{"formula": "Ba3SiO5", "sg": "P-43m", "xc": "SevenNet-0+D3(BJ) (machine-learned potential)", "energy of formation [eV per atom]": -2.96}
{"formula": "Ni5Ag3", "sg": "Cmmm, #65", "xc": "r²SCAN", "remark": "doubtful", "energy of formation [eV per atom]": 0.32}
{"formula": "Ca2Pd3Sb2", "sg": "C2/m, #12", "xc": "optB88-vdW", "remark": "doubtful: it includes the strain energy of another functional's geometry", "energy of formation [eV per atom]": -0.77}
{"formula": "SrMgPd2Ga", "sg": "I-4m2, #119", "xc": "LDA", "remark": "doubtful: it includes the strain energy of another functional's geometry", "energy of formation [eV per atom]": -0.63}